We ran HSE06-D3(BJ)//r2SCAN+rVV10 on the reaction [C3H7O]* + Hf(NMe2)4 → NMe2* + [C3H7O]Hf(NMe2)3 (Hf(NMe2)4 = tetrakis(dimethylamido)hafnium) at a full inhibitor layer of isopropanol (bound by iPrOH + OH* → C3H7O* + H2O; 5.0 per nm²), less one molecule per cell, on amorphous HfO₂ with 6.7×10¹⁴ OH/cm² (1.19 nm² periodic slab model) (remark: not checked against measurements; an unconfirmed saddle; one patch of a glass that a learned potential made) and found that its TS energy relative to separated reactants is 2.31 eV and its activation barrier from the adsorbed state is 3.06 eV.

When the reaction [C4H9S]* + AlEt3 → Et* + [C4H9S]AlEt2 (AlEt3 = triethylaluminium) at a full inhibitor layer of butanethiol (bound by BuSH → C4H9S* + ½ H2; 5.7 per nm²) on bare Ru(0001) surface (1.57 nm² periodic slab model) is calculated with optB88-vdW//r2SCAN+rVV10 (remark: not checked against measurements; from a constrained structure, not a true saddle), the TS energy relative to separated reactants is 2.91 eV and the activation barrier from the adsorbed state is 3.61 eV.

When the reaction [C4H9S]* + SiH2(NEt2)2 → NEt2* + [C4H9S]SiH2(NEt2) (SiH2(NEt2)2 = bis(diethylamino)silane) at a full inhibitor layer of butanethiol (bound by BuSH → C4H9S* + ½ H2; 6.1 per nm²), less one molecule per cell, on bare W(110) (1.48 nm² cell) is calculated with rev-vdW-DF2//r2SCAN+rVV10 (remark: not checked against measurements; from a constrained structure, not a true saddle; the reference layer relaxed to a lower form), the TS energy relative to separated reactants is 4.00 eV and the activation barrier from the adsorbed state is 4.56 eV.

When the reaction O-H* + RuCpEt(CO)2 → O-RuEt(CO)2* + CpH (RuCpEt(CO)2 = dicarbonyl(cyclopentadienyl)(ethyl)ruthenium) at a full inhibitor layer of bis(dimethylamino)dimethylsilane (bound by SiMe2(NMe2)2 + H* → SiC4H12N* + C2H7N; 2.1 per nm²), less one molecule per cell, on amorphous SiO2 with 4.1 OH per nm² (1.45 nm² cell) is calculated with ωB97M-V//r2SCAN+rVV10 (remark: not checked against measurements; one patch of a glass that a learned potential made; the reference layer relaxed to a lower form; the slab has a lower form), the TS energy relative to separated reactants is 1.48 eV, the activation barrier from the adsorbed state is 2.32 eV, the inhibitor-induced shift in transition-state energy (inhibited minus uninhibited surface, each at its best site) is 0.90 eV, the ΔE_rxn (separated reactants → adsorbed products) is 0.75 eV and the reaction energy including product desorption, relative to the separated reactants is 0.66 eV.

When the reaction Hf(NMe2)4 → Hf(NMe2)3* + NMe2* (Hf(NMe2)4 = tetrakis(dimethylamido)hafnium) at a full inhibitor layer of aniline (bound by aniline → C6H6N* + ½ H2; 3.7 per nm²) on bare Cu(110) surface (1.08 nm² periodic slab model) is calculated with r2SCAN+rVV10 (remark: not checked against measurements; an unconfirmed saddle), the TS energy relative to separated reactants is 1.50 eV and the activation barrier from the adsorbed state is 2.29 eV.

We ran optB88-vdW//r2SCAN+rVV10 on the reaction [CH3O]* + Mo(CO)6 → [CH3O]Mo(CO)5* + CO at a full inhibitor layer of trimethoxy(phenyl)silane (bound by SiPh(OMe)3 → SiC8H11O2* + CH3O*; 1.1 per nm²) on pristine (100) surface of TiN (1.78 nm² periodic slab model) (remark: not checked against measurements; an unconfirmed saddle) and found that its TS energy relative to separated reactants is 0.49 eV and its activation barrier from the adsorbed state is 1.64 eV.